P solute at the Σ9 (114)[11̄0] STGB in fcc Cu (substitutional at Cu site, 3.69 solute atoms/nm²) was studied in r2SCAN (remark: a lower structure may exist), where its shortest P-Cu distance equals 2.36 Å, its shortest P-P distance equals 2.53 Å, its Bader charge of the P solute equals -0.43 e and its expansion normal to the boundary, relative to the clean one equals 0.06 Å.